Computed values

Ti2O3 (space group Immm)
functional: PBEsol
density of states N(E) averaged over approximately EF ± 0.4 eV: 0.462 states/eV per atom